Formula, Space group, Case, Method, Result
ZrN, "Fm-3m, no. 225", "randomly located zirconium vacancy defects (V_Zr), 12% of Zr sites, equivalent to 5.8 per 100 total lattice sites", PBEsol, d_min(Zr–Zr) 3.03 Å; minimum Zr–N nearest-neighbor distance 1.93 Å; d_min(N–N) 2.87 Å
ZrAl3, "I4/mmm, no. 139", "randomly distributed Al_Zr substitutional defects, D023 phase, concentration of 48% on the Zr sublattice, or 12.0 per 100 total lattice sites", PBEsol, d_min(Zr–Zr) 3.87 Å; minimum Zr–Al nearest-neighbor distance 2.75 Å; d_min(Al–Al) 2.74 Å